Computed values

We ran B3LYP-D4/C-PCM on the second transition structure along the aqueous reaction pathway for F⁻-mediated Si–O scission in SiO2 modeled as a Si(OH)3-OSiH3 cluster (3 further explicit waters, etchant at 1 mol/L, associative path; at this point: Si-O breaks) and found that its length of the Si–O bond to the leaving group is 2.361 Å and its magnitude of the imaginary vibrational frequency is 112 1/cm.